First-principles data

[harmonic transition-state theory on r2SCAN+rVV10//rev-vdW-DF2] surface reaction BH2OC(CF3)(CHC(CF3)(O))(ads) → hfac(ads) + BH2(ads) on Rh(100), hfac: hexafluoroacetylacetonate (remark: the same calculation in rev-vdW-DF2 missed its lab check on barriers): log10(k_rev/s⁻¹) at 300 °C, per site at unit coverages = -0.1, log10 of the reactive uptake coefficient per gas-surface collision at T = 300 °C = 0.0
[harmonic transition-state theory on optB88-vdW//rev-vdW-DF2] the reaction Si2H6* → 2 SiH3* on Mo(321) precovered with 3.0 (CH3)3CN per nm², 1.67 nm² cell (remark: the same calculation in rev-vdW-DF2 missed its lab check on clean surfaces' barriers; the layer has a lower arrangement that the search missed; the layer rearranges into a higher form than its reference, and a lower one may exist; the search may have missed a lower arrangement of the layer; the path may rise further; only an estimate, as no saddle converged; may be too fast, as any rise to the separated fragments isn't counted; further bonds break past the saddle): log10(k_rev/s⁻¹) at 300 °C, per site at unit coverages = -16.6